First-principles data

We ran r2SCAN+rVV10 on Ga2SbAs (space group I-42d) and found that its per cent change in a-axis length for a unit-cell volume change of 1 per cent is 0.34 and its percentage change in lattice constant c for a volume change of 1% is 0.33.
We ran r2SCAN on MgAlO(PO₄) (space group P2₁/c, monoclinic) and found that its per cent change in a-axis length for a unit-cell volume change of 1 per cent is 0.24, its percentage b-axis strain at 1% volumetric strain is 0.35 and its percentage change in lattice constant c for a volume change of 1% is 0.43.